Calculations on Sr5HgGe2 in I4/mcm with DFT (PBE) yield a formation energy of -0.5 eV per atom.